DFT results

Q: What does PBE0@PBE give for the zinc aluminum sulfide Zn$_{3}$Al$_{2}$S$_{6}$ (R3)?
A: The theoretical widest gap near the Fermi level is 4.466 eV and the theoretical gap between filled and empty levels is 4.466 eV.

Q: What does r2SCANh give for a phosphorus-for-sulfur substitution (P$_{\mathrm{S}}$) (site 5 of 5) in Zr$_{2}$Sn$_{2}$S$_{7}$Se (Cm) (1 in 14)?
A: The theoretical widest gap near the Fermi level is 0.841 eV, the theoretical gap between filled and empty levels is 0.841 eV, the net spin moment of the cell is 1 μB and the largest spin moment on one atom is 0.467 μB.